Computed values

crystal  case  method  remark  result
OH-terminated α-cristobalite SiO₂(101) with 4.9 single Si-OH groups per nm²  band of the bend of OH bonded to Si (mixed with the Si-O stretch of OH bonded to Si; motion of the slab's own bonds; the higher in wavenumber of 2 such; one mode per cell) at the reacting site after the step Mo(CO)6 → Mo(CO)5* + CO, 1.6 nm² cell  r²SCAN+rVV10  not checked against measurements; the product may have lower forms  absolute IR intensity A per cell (E-field perpendicular to the surface) 26 km/mol
otherwise H-covered Si(111)  band of the umbrella of GeH3 bonded to Si (2 modes per cell) at the reacting site after the step Ge2H6(g) → GeH3* + GeH3* (at two neighbouring top atoms (bare Si and bare Si)), 1.2 nm² cell  GGA-PBEsol  not checked against measurements; the product may have lower forms; rough, from few k-points  IR intensity per cell summed over both in-plane directions 1.0 km/mol
amorphous InGaZnO4 with 6.9 OH per nm²  band of the wag of SiH2 bonded to N and O (mixed with the scissor of SiH2 bonded to N and O; one mode per cell) at the reacting site before the step O-SiH2(NEt2)* + H2O → O-SiH2(OH)* + HNEt2 (earlier: SiH2(NEt2)2 binds at O-H and loses NEt2 as HNEt2), 1.2 nm² cell  GGA-PBEsol  not checked against measurements; one small patch, and a learned potential made the glass  absolute IR intensity A per cell (E-field perpendicular to the surface) 0.0 km/mol
(0001) surface of β-Si₃N₄ bearing 6.0 NH₂ and 6.0 NH per square nanometer  band of the symmetric Si-N stretch of NH bonded to two Si (mixed with the antisymmetric Si-O stretch of O bonded to C and Si; the lower in wavenumber of 2 such; one mode per cell) at the reacting site after the step N-H* + Si(nPr)(OMe)3 → N-Si(nPr)(OMe)2* + MeOH, 1.5 nm² cell  GGA-PBEsol  not checked against measurements; the product may have lower forms  absolute IR intensity A per cell (E-field perpendicular to the surface) 9.5 km/mol
bare monoclinic HfO2(-111)  band of the symmetric Si-C stretch of CH3 bonded to Si (one mode per cell) at the reacting site after the step SiMe3Cl → SiMe3* + Cl*, 1.3 nm² cell  GGA-PBEsol  not checked against measurements; the product may have lower forms; rough, from few k-points  IR intensity per cell summed over both in-plane directions 0.9 km/mol
AlN(0001) with Al on-top site coverages θ(OH) = 0.75 and θ(H₂O) = 0.25  band of the Al-O stretch of OH bonded to Al (mixed with the motion of the slab's own bonds; the lower in wavenumber of 2 such; 8 modes per cell), 1.0 nm² cell  GGA-PBEsol  not checked against measurements; the slab has an unscreened polarization field  absolute IR intensity A per cell (E-field perpendicular to the surface) 7.7 km/mol
Ru(0001) (clean)  band of the antisymmetric N-C stretch of CH3 bonded to N (mixed with the rock of CH3 bonded to N; one mode per cell) at the reacting site before the step NMe2* → MeN=CH2* + H* (earlier: NMe2 is adsorbed alone), 1.0 nm² cell  GGA-PBEsol  not checked against measurements  absolute IR intensity A per cell (E-field perpendicular to the surface) 0.1 km/mol
Mo(110) (clean)  band of the antisymmetric C-H stretch of CH3 bonded to three Mo (the higher in wavenumber of 2 such; one mode per cell) at the reacting site after the step AlMe3 → AlMe2* + Me*, 1.1 nm² cell  r²SCAN+rVV10  not checked against measurements; the product may have lower forms  absolute IR intensity A per cell (E-field perpendicular to the surface) 0.3 km/mol
hydroxylated α-Al2O3(0001), with 15.3 bridging OH per nm²  band of the antisymmetric Mo-O stretch of O bonded to two Al and Mo (mixed with the skeletal bend at Al bonded to six O; one mode per cell) at the reacting site before the step O-H* + (O)2MoF4* → (O)3MoF3* + HF (earlier: MoF6 binds at O-H and loses F as HF, then the grafted group loses F as HF to another O-H), 1.4 nm² cell  GGA-PBEsol  not checked against measurements; less sure, as it couples to atoms that were held  absolute IR intensity A per cell (E-field perpendicular to the surface) 23 km/mol
Au(111) (clean)  band of the symmetric C-H stretch of CH3 bonded to Si (3 modes per cell) at the reacting site after the step SiMe3(NMe2) → SiMe3* + NMe2*, 1.2 nm² cell  GGA-PBEsol  not checked against measurements; the real surface's full reconstruction is left out; the product may have lower forms  absolute IR intensity A per cell (E-field perpendicular to the surface) 3.9 km/mol
(2×1) Ge(001) with H termination everywhere else  band of the antisymmetric deformation of GeH3 bonded to Ge (2 modes per cell) at the reacting site before the step GeH3* → GeH* + H2(g) (at the two atoms of one dimer (Ge-GeH3 and Ge-H)), 2.6 nm² cell  r²SCAN+rVV10  not checked against measurements  absolute IR intensity A per cell (E-field perpendicular to the surface) 0.8 km/mol
clean Si₀.₅Ge₀.₅(001)(2×1)  band of the torsion of BH2 bonded to Si (one mode per cell) at the reacting site after the step BH3(g) → BH2* + H* (at the two atoms of one dimer (bare Si and bare Si)), 2.5 nm² cell  r²SCAN+rVV10  not checked against measurements; the product may have lower forms  absolute IR intensity A per cell (E-field perpendicular to the surface) 0.0 km/mol
bare Cu(110)  band of the symmetric N-C stretch of CH3 bonded to N (one mode per cell) at the reacting site after the step SiMe3(NMe2) → SiMe3* + NMe2*, 1.1 nm² cell  rev-vdW-DF2  not checked against measurements; the product may have lower forms  absolute IR intensity A per cell (E-field perpendicular to the surface) 12 km/mol